First-principles data

crystal	system	theory	remark	lowest Γ-point optical phonon frequency (26-atom cell, no LO-TO splitting) [1/cm]	highest zone-centre optical phonon frequency in the 26-atom cell without LO-TO splitting [1/cm]
rutile-type TiO2 with 2 substitutional La on the Ti sublattice and 2 interstitial H per 8-formula-unit cell	most favorable arrangement found, P1 symmetry, no external stress	DFT (PBEsol)	not checked against measurements; the rutile cell is probably only metastable; the rutile cell is partly reconstructed	93	3371